Calculated properties

Crystal  Case  Functional  Remark  O 1s BE shift (initial state only) vs. mean O BE of the defect-free film [eV]  Initial-state O 1s core-level binding energy shift relative to the same atom in the defect-free structure [eV]
amorphous oxide with a metal composition of In:Ga:Zn = 3:1:1  O atom (bonded to 3 In and 1 Zn; 3.64 Å from the defect) at an O vacancy with one H 2.1 Å away (charge -1; as H on metal; the missing O was bonded to 1 In and 3 Zn; the metals nearest to the vacant site are Zn at 1.6 Å, Zn at 1.9 Å, In at 2.0 Å, Zn at 2.7 Å and Zn at 3.3 Å)  r2SCAN  not checked against measurements; a learned potential made the glass; it may ionize in a larger cell; metals trap two of the electrons, and in HSE06 such forms are almost never as stable as charge +1; without the cell's charged background, about 0.2 eV higher per unit of positive charge; with the core hole its sign may differ  0.19  0.22
amorphous Ga-Zn mixed oxide with a molar Ga-to-Zn ratio of 1:5  O atom (bonded to 1 Ga and 3 Zn; 3.63 Å from the defect) at interstitial H (charge +1; as a hydroxyl; nearest metals Zn at 2.4 Å, Zn at 2.5 Å, Zn at 2.5 Å, Zn at 2.6 Å and Zn at 2.6 Å)  r2SCAN  not checked against measurements; a learned potential made the glass; without the cell's charged background, about 0.2 eV higher per unit of positive charge; with the core hole its sign may differ  0.40  0.05
amorphous In-Ga oxide (In:Ga = 2:1)  O atom (bonded to 3 In; 3.76 Å from the defect) at interstitial H (charge +1; as a hydroxyl; nearest metals In at 2.5 Å, In at 2.5 Å, In at 2.8 Å, In at 3.0 Å and In at 3.1 Å)  r2SCAN  not checked against measurements; a learned potential made the glass; without the cell's charged background, about 0.2 eV higher per unit of positive charge; with the core hole its sign may differ  -0.12  0.16
amorphous oxide with a metal composition of In:Ga:Zn = 1:3:2  O atom (bonded to 2 Ga and 1 Zn; 2.77 Å from the defect) at an O vacancy holding one H (charge -1; as H on metal; the missing O was bonded to 2 Ga and 1 Zn; nearest metals Ga at 1.5 Å, Ga at 1.6 Å, Zn at 2.0 Å, Ga at 3.5 Å and Zn at 3.5 Å)  r2SCAN  not checked against measurements; a learned potential made the glass; metals trap two of the electrons, and in HSE06 such forms are almost never as stable as charge +1; without the cell's charged background, about 0.2 eV higher per unit of positive charge; with the core hole its sign may differ  -0.07  -0.19
amorphous In-Ga mixed oxide with a molar In-to-Ga ratio of 1:2  O atom (bonded to 1 In and 2 Ga; 2.85 Å from the defect) at an O vacancy (charge +2; the missing O was bonded to 3 Ga; nearest metals Ga at 1.8 Å, Ga at 2.1 Å, Ga at 2.8 Å, In at 3.1 Å and Ga at 3.5 Å)  r2SCAN  not checked against measurements; a learned potential made the glass; without the cell's charged background, about 0.2 eV higher per unit of positive charge; with the core hole its sign may differ  0.39  -0.10
amorphous In-Zn mixed oxide with a molar In-to-Zn ratio of 1:3  O atom (neighbours Zn at 1.94 Å (which has 4 O), Zn at 1.99 Å (4 O), Zn at 2.06 Å (4 O), Zn at 2.07 Å (4 O); 3.94 Å from the defect) at an O vacancy (charge 0; the missing O was bonded to 4 Zn; nearest metals Zn at 1.2 Å, Zn at 1.5 Å, Zn at 2.6 Å, Zn at 3.0 Å and Zn at 3.0 Å)  r2SCAN  not checked against measurements; a learned potential made the glass; it may ionize in a larger cell; includes a lasting rearrangement of the glass; with the core hole its sign may differ  0.25  0.53
amorphous In-Zn oxide (In:Zn = 5:1)  O atom (bonded to 3 In; 2.16 Å from the defect) at interstitial H (charge -1; as a hydroxyl; nearest metals In at 2.4 Å, Zn at 2.5 Å, In at 2.7 Å, In at 2.9 Å and In at 2.9 Å)  r2SCAN  not checked against measurements; a learned potential made the glass; it may ionize in a larger cell; metals trap two of the electrons, and in HSE06 such forms are almost never as stable as charge +1; without the cell's charged background, about 0.2 eV higher per unit of positive charge; with the core hole its sign may differ  0.16  0.29
non-crystalline InGaZnO₄  O atom (bonded to 1 In, 1 Ga and 1 Zn; 3.28 Å from the defect) at interstitial H (charge -1; as a hydroxyl; nearest metals Ga at 2.6 Å, Ga at 2.7 Å, In at 2.9 Å, Ga at 3.0 Å and Ga at 3.4 Å)  r2SCAN  not checked against measurements; a learned potential made the glass; metals trap two of the electrons, and in HSE06 such forms are almost never as stable as charge +1; includes a lasting rearrangement of the glass; without the cell's charged background, about 0.2 eV higher per unit of positive charge; with the core hole its sign may differ  -0.29  -0.07
amorphous Ga-Zn mixed oxide with a molar Ga-to-Zn ratio of 1:1  O atom (bonded to 2 Ga and 1 Zn; 3.79 Å from the defect) at interstitial H (charge -1; as H on metal; nearest metals Zn at 1.6 Å, Zn at 1.7 Å, Ga at 2.8 Å, Ga at 3.3 Å and Zn at 3.4 Å)  r2SCAN  not checked against measurements; a learned potential made the glass; usually not the lowest form at this charge; includes a lasting rearrangement of the glass; without the cell's charged background, about 0.2 eV higher per unit of positive charge; with the core hole its sign may differ  0.29  -0.03
amorphous In-Zn oxide (In:Zn = 1:5)  O atom (bonded to 4 Zn; 3.18 Å from the defect) at interstitial H (charge +1; as a hydroxyl; nearest metals Zn at 2.3 Å, Zn at 2.4 Å, Zn at 2.6 Å, Zn at 2.7 Å and Zn at 2.8 Å)  r2SCAN  not checked against measurements; a learned potential made the glass; includes a lasting rearrangement of the glass; without the cell's charged background, about 0.2 eV higher per unit of positive charge; with the core hole its sign may differ  0.31  0.14
amorphous oxide with a metal composition of In:Ga:Zn = 1:3:6  O atom (bonded to 2 In, 1 Ga and 1 Zn; 2.70 Å from the defect) at an O vacancy holding one H (charge -1; as H on metal; the missing O was bonded to 3 In and 1 Zn; nearest metals In at 2.1 Å, Zn at 2.3 Å, In at 2.4 Å, In at 2.4 Å and In at 3.1 Å)  r2SCAN  not checked against measurements; a learned potential made the glass; it may ionize in a larger cell; metals trap two of the electrons, and in HSE06 such forms are almost never as stable as charge +1; without the cell's charged background, about 0.2 eV higher per unit of positive charge; with the core hole its sign may differ  -0.11  -0.07
amorphous In-Zn mixed oxide with a molar In-to-Zn ratio of 2:1  O atom (bonded to 3 In and 1 Zn; 3.81 Å from the defect) at interstitial H (charge -1; as H on metal; nearest metals Zn at 1.8 Å, In at 1.9 Å, Zn at 2.3 Å, Zn at 2.9 Å and In at 3.5 Å)  r2SCAN  not checked against measurements; a learned potential made the glass; usually not the lowest form at this charge; without the cell's charged background, about 0.2 eV higher per unit of positive charge; with the core hole its sign may differ  -0.06  -0.15
amorphous Ga-Zn mixed oxide with a molar Ga-to-Zn ratio of 2:1  O atom (bonded to 3 Ga; 3.41 Å from the defect) at interstitial H (charge -1; as a hydroxyl; nearest metals Ga at 2.4 Å, Zn at 2.5 Å, Ga at 2.7 Å, Zn at 2.8 Å and Ga at 2.9 Å)  r2SCAN  not checked against measurements; a learned potential made the glass; metals trap two of the electrons; includes a lasting rearrangement of the glass; without the cell's charged background, about 0.2 eV higher per unit of positive charge; with the core hole its sign may differ  0.47  -0.01
amorphous In-Ga mixed oxide with a molar In-to-Ga ratio of 3:1  O atom (bonded to 3 Ga; 3.11 Å from the defect) at an O vacancy holding one H (charge -1; as H on metal; the missing O was bonded to 3 In and 1 Ga; nearest metals In at 2.1 Å, In at 2.2 Å, Ga at 2.5 Å, In at 2.7 Å and In at 3.6 Å)  r2SCAN  not checked against measurements; a learned potential made the glass; it may ionize in a larger cell; metals trap two of the electrons, and in HSE06 such forms are almost never as stable as charge +1; without the cell's charged background, about 0.2 eV higher per unit of positive charge; with the core hole its sign may differ  -0.18  0.07
amorphous oxide with a metal composition of In:Ga:Zn = 2:1:3  O atom (bonded to 2 In and 2 Zn; 2.97 Å from the defect) at an O vacancy holding two H (charge +2; as one H on metal and a hydroxyl; the missing O was bonded to 3 In and 1 Zn; nearest metals In at 2.1 Å, In at 2.1 Å, Zn at 2.5 Å, In at 2.6 Å and Zn at 3.2 Å)  r2SCAN  not checked against measurements; a learned potential made the glass; without the cell's charged background, about 0.2 eV higher per unit of positive charge; with the core hole its sign may differ  0.23  0.04
amorphous oxide with a metal composition of In:Ga:Zn = 3:1:2  O atom (bonded to 4 In; 3.95 Å from the defect) at interstitial H (charge -1; as H on metal; nearest metals Zn at 1.7 Å, In at 1.8 Å, In at 2.8 Å, In at 2.8 Å and Ga at 3.4 Å)  r2SCAN  not checked against measurements; a learned potential made the glass; usually not the lowest form at this charge; without the cell's charged background, about 0.2 eV higher per unit of positive charge; with the core hole its sign may differ  -0.31  -0.01